Simulation summary

[MS1] HfPd₁₂In₃ in P4/mmm, No. 123, Pt_Pd (site 2 of 5), substituted fraction x = 1/24: near-Fermi-level density of states (DOS, window half-width ≈ 0.4 eV) = 0.648 states/eV per atom